compound	space group	system	method	remark	defect–defect interaction energy (negative if attractive) [eV]
rhombohedral Pb4Sn4Se2SbTe5	R3m, #160	intermediate pair	SCAN+rVV10	doubtful: it includes the strain energy of another functional's geometry	-0.035